Ti2NiAl3, (10-10)-oriented film, ~9 Å thick, indexed on the ordered crystal's axes, outermost Al replaced by Cu; HSE06; magnetic moment: 0.5 μB/atom
La2CrNiO6 (R-3, #148); AM05; magnetic moment: 0.4 μB/atom